Simulation summary

DD-r2SCANH with spin-orbit coupling gives AlInP₂ in Cm an excess of the least direct gap over the band gap by DD-r2SCANH of 0.10 eV.